Computed values

With r²SCAN+U, we obtain for rhodochrosite (MnCO3) a density of 3.69 g/cm³ and an energy above competing phases of -161 meV/atom. As measured, it has a density of 3.7 g/cm³ (rhombohedral, single crystal).